Computed values

| crystal | space group | system | theory | remark | result | experiment |
|---|---|---|---|---|---|---|
| barium strontium titanium oxide BaSr2Ti3O9 | P4/mmm, No. 123 | - | r2SCAN meta-GGA | - | length of lattice vector a 3.942 angstrom; unit cell dimension c 11.82 angstrom; mass per unit volume 5.424 g/cm³; average nearest-neighbour interatomic distance 2.124 angstrom; shortest O–X distance (X in the first shell) 1.942 angstrom; largest O–ligand distance in the first coordination shell 2.021 angstrom | - |
| tungsten molybdenum selenide W3MoSe8 | Pmm2, No. 25 | - | GFN1-xTB (tight binding) | - | conduction-band effective mass 0.68 m0 | - |
| tungsten molybdenum oxide W3MoO12 | Pmm2, No. 25 | under biaxial strain of -1.6% in the (001) plane | WC | - | strain energy per atom 9.761 meV per atom; average of the two in-plane principal stresses (tension taken as positive) -7.021 GPa | - |
| Cs2CaH2Cl2 | P4/mmm, No. 123 | - | r²SCAN+D3(BJ) | - | conduction-band effective mass 1.17 m0 | - |
| cobalt ruthenium silicide CoRu3Si8 | R-3m, No. 166 | - | DFT (PBE) | - | electronic density of states near the Fermi level (within about 0.4 eV) 0.425 states/eV per atom | - |
| Si6Ge5Sn | P3m1, No. 156 | - | MACE-MPA-0 (machine-learned potential) | - | volume per atom 22.7 Å3/atom | - |
| ScGe2SbTe5 | P3m1 | +1% biaxial strain in the (10-10) plane | PBE0 | doubtful: the k-points may have missed a band edge, or a crossing of bands | theoretical electronic band gap 1.29 eV | - |
| zinc-blende ZnSe | F-43m, No. 216 | under biaxial strain of +2% in the (001) plane | DFT (PBEsol) | - | lowest zone-center optical phonon frequency (negative if imaginary) 201.8 1/cm | - |
| rhodium gallium arsenide Rh5Ga2As | Pbam, No. 55 | under biaxial strain of +0.5% in the (100) plane | MACE-MPA-0 (machine-learned potential) | - | strain energy per atom 0.575 meV per atom; average of the two in-plane principal stresses (tension taken as positive) 1.268 GPa | - |
| FeSbAs | Pmn21, No. 31 | - | PET-OMAD-S (machine-learned potential) | - | volume per atom 17.0 Å3/atom | - |
| lutetium chromium iron oxide LuCr3Fe4O12 | C2/m, No. 12 | - | PBE+U | - | net magnetization 0.15 μB per atom | - |
| Ag | Fm-3m, No. 225 | - | DFT (PBEsol) | - | compression modulus 119 GPa | bulk modulus = 101 GPa |
| titanium selenide TiSe2 | - | two-dimensional crystal, +2% in-plane biaxial strain | PET-OMAD-S (machine-learned potential) | - | strain energy per atom 5.657 meV per atom; avg. in-plane σ_2D (tension > 0) 1.267 N/m | - |
| B4NPAs2 | R3m, No. 160 | - | PET-OMat-S (machine-learned potential) | - | formation enthalpy 0.02 eV per atom | - |
| PbSnSSe | R3m, No. 160 | - | HSE03 | doubtful: it includes the strain energy of another functional's geometry | energy relative to the P2/m ordering -10.42 meV per atom | - |
| In4SbAs3 | P-43m, No. 215 | - | PET-MAD-S 1.6 (machine-learned potential) | - | theoretical Vickers hardness (H_v, empirical model) 3.409 GPa; speed of sound (longitudinal, polycrystalline) 3.828 km/s; isotropic aggregate V_S 2.011 km/s; elastic-constant Debye temperature T_D 215.6 K | - |